formula & symmetry & system & theory & remark & effective vibrational energy ħΩ of the charge +2 state along the +2/+1 configuration coordinate [meV] & structural relaxation energy of the q = +1 state from the atomic positions of the q = +2 state [eV] & S$_{HR}$ in charge state +1, from the geometry of charge state +2 & effective vibrational energy ħΩ of the charge +1 state along the +2/+1 configuration coordinate [meV] & PL band width W(0 K) for electron capture by the +2 state [eV] \\
\hline
monoclinic HfO2 & P21/c & Cr on Hf's site, net spin 2 μB at charge +2 and 1 μB at charge +1 & DD-r2SCAN & the same atoms are lower as another defect; such values missed their lab check & 24 & 1.08 & 34 & 26 & 0.40 \\